Simulation summary

Within r²SCAN, a boron–boron defect pair (BN–BN) in hexagonal BN (defect charge -2, lattice constants taken from experiment) (remark: such values missed their lab check, which had only other elements) is found to have a mean initial-state B 1s binding energy shift of 2 atoms at 1.0 Å from the defect centre, relative to the pristine crystal of -5.81 eV, an initial-state B 1s core-level binding energy shift relative to the pristine crystal for an atom 1.3 Å from the defect center of -3.31 eV, a mean initial-state B 1s binding energy shift of 2 atoms at 2.0 Å from the defect centre, relative to the pristine crystal of -3.71 eV, a mean initial-state B 1s binding energy shift of 2 atoms at 2.5 Å from the defect centre, relative to the pristine crystal of -2.70 eV and an initial-state B 1s core-level binding energy shift relative to the pristine crystal for an atom 3.2 Å from the defect center of -1.25 eV.